DFT results

We ran SevenNet-0+D3(BJ) (machine-learned potential) on ZrTeHBr (#160) and found that its lowest q = 0 optical phonon frequency ν_opt (minus sign if imaginary) is 65.65 cm-1.
When WFeIrRh intermetallic (#119) is calculated with DFT (r2SCAN), the lowest q = 0 optical phonon frequency ν_opt (minus sign if imaginary) is 143.3 cm-1.
When TaP (P-62m) is calculated with DFT (r2SCAN), the lowest q = 0 optical phonon frequency ν_opt (minus sign if imaginary) is 42.58 cm-1.
When BaIn2Ga2 intermetallic (#139) is calculated with PET-OMat-S (machine-learned potential), the lowest q = 0 optical phonon frequency ν_opt (minus sign if imaginary) is 50.75 cm-1.
We ran MACE-MPA-0 (machine-learned potential) on Sc2HfCu intermetallic (#123) (+1% [001] uniaxial strain, lateral dimensions fixed) and found that its lowest q = 0 optical phonon frequency ν_opt (minus sign if imaginary) is 94.65 cm-1.
When TiP2O6F2 (P-3m1) is calculated with HSE06+D3, the lowest q = 0 optical phonon frequency ν_opt (minus sign if imaginary) is -44.17 cm-1.
When CdN6 (C2) is calculated with hybrid DFT (HSE06), the lowest q = 0 optical phonon frequency ν_opt (minus sign if imaginary) is 57.22 cm-1.
We ran rigid-ion Morse (force field) on sodalite-type Ca4Al6O13 and found that its lowest q = 0 optical phonon frequency ν_opt (minus sign if imaginary) is 65.89 cm-1.